Simulation summary

[GGA-PBEsol] rhombohedral SbGa3P3As in R3m: mean atomic volume = 23 Å^3/atom